* RaMg₂Sb₂O₈ (R3̄): r2SCAN meta-GGA net magnetic moment 0.00 μB/atom